First-principles data

crystal; space group; functional; result
barium palladium tin boride Ba2Pd6SnB; R-3m; r²SCAN; "field gradient Vzz (Ba) -0.44 ×10²¹ V/m²; field gradient's asymmetry (Ba) 0.00; quadrupole coupling size (Ba) 2.53 MHz; highest NQR line (Ba) 1.27 MHz; field gradient Vzz (Pd) -5.81 ×10²¹ V/m²; field gradient's asymmetry (Pd) 0.47"
RaCr(PO4)2; C2/m; r2SCAN+U; "hole mass (along b) 2.1 m_e; hole mass (along c) 2.6 m_e; hole mass (normal to the bc plane) 29 m_e"
K3BN2; R-3c; r2SCAN shifted to the HSE06 gap; "refractive index at long wavelengths 1.79; electronic permittivity 3.19; refractive index at 589 nm 1.84; birefringence at long wavelengths 0.168; birefringence at 589 nm 0.185; Abbe number 21"
Y4Cu2Ga5; P2/m; r²SCAN; "reflectance (450 nm) 50 %; reflectance (550 nm) 52 %; reflectance (633 nm) 55 %; reflectance (650 nm) 56 %"
Ag2InSbS4; Pmn21; r2SCAN+rVV10; "mean Bader charge (Ag) 0.44 e; mean Bader charge (In) 1.32 e; mean Bader charge (Sb) 1.27 e; mean Bader charge (S) -0.87 e"
Ba3Rh4Sn16; I4/mmm; r²SCAN; "mean Bader basin volume (Ba) 29.8 Å³; mean Bader basin volume (Rh) 23.0 Å³; mean Bader basin volume (Sn) 27.9 Å³"
Ti4RhPd; Cmmm; r²SCAN; "colour CIELAB (L*) 83; colour CIELAB (a*) -1; colour CIELAB (b*) 5; colour CIELAB (C*) 5"
Ba2ZnSnN; P21/m; r2SCAN+rVV10; "electrons per atom (filled shells, Ba 5p) 6.0; band centre from the Fermi level (filled shells, Ba 5p) -13.02 eV; electrons per atom (filled shells, Zn 3d) 9.9; band centre from the Fermi level (filled shells, Zn 3d) -6.97 eV; electrons per atom (filled shells, Sn 5s) 1.7; band centre from the Fermi level (filled shells, Sn 5s) -6.65 eV"